DFT results

According to DFT (r2SCAN), Li$_2$CoF$_4$ (lithium cobalt fluoride) in P1, no. 1 has a volume of 10.3 Å³/atom.

At the DFT (r2SCAN) level, KNi$_2$Ge$_2$ (potassium nickel germanide) in I4/mmm, no. 139 shows a volume of 20.2 Å³/atom.

According to DFT (r2SCAN), Lu$_6$FeSn$_2$ intermetallic in P$\bar{6}$2m, no. 189 has a volume of 25.4 Å³/atom.

At the r2SCAN+U level, KCo$_3$TeO$_8$ in R$\bar{3}$m, no. 166 (non-spin-polarized) shows a volume of 14.2 Å³/atom.

At the DFT (r2SCAN) level, Li$_4$RhO$_4$ (lithium rhodium oxide) in P4$_2$/mnm, no. 136 shows a volume of 10.9 Å³/atom.

At the DFT (r2SCAN) level, Gd$_5$Ag$_2$Au$_8$In$_5$ intermetallic in I4/mmm, no. 139 shows a volume of 21.4 Å³/atom.

According to r2SCAN+rVV10, Mg$_3$PoSe$_2$ in I$\bar{4}$m2, no. 119 has a volume of 29.1 Å³/atom.

According to DFT (r2SCAN), Na$_5$TlS$_4$ (sodium thallium sulfide) in P2$_1$2$_1$2, no. 18 has a volume of 24.7 Å³/atom.

At the r2SCAN+U level, CaCoO$_2$ (calcium cobalt oxide) in R$\bar{3}$m, no. 166 shows a volume of 11.5 Å³/atom.

At the r2SCAN+rVV10 level, Mn$_2$TiS$_6$ (manganese titanium sulfide) in P$\bar{3}$m1, no. 164 shows a volume of 18.6 Å³/atom.

At the DFT (r2SCAN) level, GdLuCo$_2$O$_6$ (gadolinium lutetium cobalt oxide) in Pmc2$_1$, no. 26 shows a volume of 10.2 Å³/atom.

According to DFT (r2SCAN), ScTi$_3$S$_6$ (scandium titanium sulfide) in R$\bar{3}$, no. 148 has a volume of 18.7 Å³/atom.

At the r2SCAN+rVV10 level, zirconium(III) bromide (ZrBr$_3$) in P6$_3$/mcm, no. 193 shows a volume of 30.6 Å³/atom.

According to r2SCAN+U, CrVSiO$_5$ in C2/c, no. 15 has a volume of 11.0 Å³/atom.

According to DFT (r2SCAN), CsRu$_2$P$_2$ (cesium ruthenium phosphide) in I4/mmm, no. 139 has a volume of 23.0 Å³/atom.

At the r2SCAN+rVV10 level, Ba$_2$NiF$_6$ (barium nickel fluoride) in I4/mmm, no. 139 shows a volume of 14.6 Å³/atom.

At the r2SCANh level, InHf2NbO8 in P2 shows a volume of 12.1 Å³/atom.

According to DFT (r2SCAN), CdAs$_2$P$_2$ in P2$_1$/c, no. 14 has a volume of 22.8 Å³/atom.

According to DFT (r2SCAN), LiMn$_6$Sn$_6$ intermetallic in P6/mmm, no. 191 has a volume of 19.4 Å³/atom.

According to DFT (r2SCAN), KIr2As2 in I4/mmm has a volume of 21.7 Å³/atom.

According to r2SCAN+rVV10, Lu$_3$YO$_6$ (lutetium yttrium oxide) in C2/m, no. 12 has a volume of 13.0 Å³/atom.

At the DFT (r2SCAN) level, CoFe$_2$Se$_4$ (cobalt iron selenide) in C2/m, no. 12 shows a volume of 19.6 Å³/atom.

According to DFT (r2SCAN), Li$_5$MgZnN$_3$ (lithium magnesium zinc nitride) in R3m, no. 160 has a volume of 9.3 Å³/atom.

At the HSE06+D3 level, BaZr$_2$SnSe$_6$ (barium zirconium tin selenide) in P2$_1$/m, no. 11 shows a volume of 25.0 Å³/atom.